Computed values

| Crystal | Space group | Method | Magnetic moment [μB/atom] |
|---|---|---|---|
| NaInSeS | R3m, No. 160 | r2SCAN+rVV10 | 0.0 |
| MgZn₂P₂ | P3̄m1, No. 164 | r2SCAN+rVV10 | 0.0 |
| V₃SiC₂ | P6₃/mmc, No. 194 | DFT-r2SCAN | 0.0 |
| InPb | I4₁md, No. 109 | DFT-r2SCAN | 0.0 |